First-principles data

MoO2(acac)2* → MoO(acac)2* + O* on Mo(321) with 5.4 Si/nm² preadsorbed, 1.67 nm² cell, acac: acetylacetonate; rev-vdW-DF2; d(Mo–O) at the transition state for the bond being cleaved: 2.56 Å; rigid-slab imaginary frequency at the first-order saddle point, given as a positive number: 36 cm⁻¹; q_ads(TS), net Bader charge: -1.61 e; ΔE_ZPE‡ for the forward reaction: -0.02 eV
MoO(OH)Br2* → MoOBr2* + OH* on Si-terminated Mo5Si3(110); rev-vdW-DF2; d(Mo–O) at the transition state for the bond being cleaved: 3.34 Å; rigid-slab imaginary frequency at the first-order saddle point, given as a positive number: 208 cm⁻¹; q_ads(TS), net Bader charge: -1.92 e; ΔE_ZPE‡ for the forward reaction: -0.05 eV